A Ga atom (bonded to 4 O; 2.60 Å from the defect) at an O vacancy (charge +2; the missing O was bonded to 2 In and 1 Ga; nearest metals In at 2.5 Å, In at 2.6 Å, Ga at 2.6 Å, Ga at 3.2 Å and Zn at 3.2 Å) in a-InGaZnO4 cooled at a rate of 3 × 10¹² K/s was studied in r2SCAN (remark: not checked against measurements; a learned potential made the glass; without the cell's charged background, about 0.2 eV higher per unit of positive charge; with the core hole its sign may differ), where its initial-state Ga 1s core-level binding energy shift relative to the Ga average in the defect-free film equals 0.05 eV and its initial-state contribution to the Ga 1s binding energy shift, referenced to the same atom with no defect present equals 0.31 eV.